Crystal  Symmetry  Functional  Mean atomic volume [Å^3/atom]
CsSi3P2  Cmc21  r2SCAN+rVV10  24